Calculated properties

r2SCAN+rVV10 gives zinc-blende CdSe (F4̄3m, cubic) a decomposition energy for Se(s) loss of 1.45 eV per Se atom. r2SCAN+rVV10 gives AlGeSe (P2/m, monoclinic) (remark: the crystal is unstable) a decomposition energy for Se(s) loss of 1.66 eV per Se atom. r2SCAN meta-GGA gives MgAl₂Se₄ (P3̄m1, trigonal) (remark: the crystal is unstable) a decomposition energy for Se(s) loss of 1.68 eV per Se atom. r2SCAN+rVV10 gives NaIn₃Al₄Se₈ (P1, triclinic) (remark: the crystal is unstable) a decomposition energy for Se(s) loss of 1.56 eV per Se atom.